Co2PdPt3Ni2 (Amm2) / EAM (force field) / K_0: 216 GPa
Ti2GeSiO8 (C2) / MACE-MPA-0 (machine-learned potential) / K_0: 17 GPa